Simulation summary

[HSE06-D3//r2SCAN+rVV10] benzaldehyde adsorbed on amorphous SiO2 with 4.1 OH per nm², coverage 0.69 per nm², intact (remark: the same calculation in r2SCAN+rVV10 missed its lab check; one small patch, and a learned potential made the glass; the surface is metastable, as it has a lower form; at best metastable, as a reacted form is lower in r2SCAN+rVV10): adsorption energy (negative if bound) = -1.42 eV